At the ωB97X-D3(BJ) level, gaseous Zr(GeH3)Cl3⁺ (doublet, cation of: trichloro(germyl)zirconium) shows a d(Zr–Ge) of 2.857 angstrom, a centre-to-ligand Zr–Cl distance of 2.277 angstrom, a narrowest Cl–Zr–Cl angle of 115 deg, a widest angle at zirconium between two Zr–Cl bonds of 117 deg, a smallest Cl–Zr–Ge bond angle of 93 deg and a maximum Cl-Zr-Ge angle of 119 deg.